DFT results

formula  case  method  remark  energy required for desorption of the etch product [eV]
fluorinated m-HfO2(-111), F areal density 18.3 × 10¹⁴ cm⁻²  reaction Hf(acac)3* + F* → Hf vacancy + HfF(acac)3(g) at a top Hf atom (originally bonded to 6 F; already out on the surface, 6.3 Å from its lattice site), in a rebuilt form of the surface, 1.31 nm² cell  RPBE//r2SCAN+rVV10  not checked against measurements; crowded by its periodic images; the surface has many rebuilt forms, and lower ones may exist; the surface is metastable, as it has a lower form  0.17
α-AlF3(01-12) at the hexacoordinated surface site  reaction Al(acac)3* → Al vacancy + Al(acac)3(g) at a top Al atom (originally bonded to 6 F), 1.92 nm² cell  ωB97M-V//r2SCAN+rVV10  not checked against measurements; a state may be metastable; crowded by its periodic images  4.98
5-coordinated surface site of ScF3 (100)  reaction Sc(CH3COO)3* → Sc vacancy + Sc(CH3COO)3(g) at a top Sc atom (originally bonded to 5 F), 1.62 nm² cell  ωB97M-V//r2SCAN+rVV10  not checked against measurements; a state may be metastable; includes a rearrangement of the surface; the vacancy's form may be peculiar to r2SCAN+rVV10  5.88
GaF3(01-12) surface at a six-coordinate site  reaction Ga(NMe2)2* + F* → Ga vacancy + GaF(NMe2)2(g) at a top Ga atom (originally bonded to 6 F), 2.01 nm² cell  RPBE//r2SCAN+rVV10  not checked against measurements; a state may be metastable  0.97